| Crystal | Symmetry | System | Method | Maximum phase-matched effective nonlinear coefficient at 1550 nm [pm/V] | Phase-matched second-harmonic figure of merit d_eff²/n³ at a fundamental wavelength of 1550 nm [pm²/V²] | d_powder(1550 nm) [pm/V] | Maximum second-order NLO coefficient d with the second harmonic co-polarized with the 1550 nm pump [pm/V] |
|---|---|---|---|---|---|---|---|
| monoclinic NaPS3 | #9 | wavelength: 1550 | at 1550 nm, r2SCAN carried to HSE06's gap by Miller's rule | 9.89 | 13.59 | 8.98 | 12.94 |